Q: What does ωB97M-V//ωB97X-D3(BJ) give for the gas-phase dissociative electron attachment e⁻ + V(OH)2 → V(OH)⁻ + OH (remark: not checked against measurements)?
A: The E$_{th}$ (thermochemical, 0 K) is 4.38 eV.